Calculated properties

compound	space group	system	theory	volume per atom [Å^3/atom]
Ca2WN2	C2/m, #12	biaxial ε∥ = -1.5%, (100) plane	SevenNet-0 (machine-learned potential)	16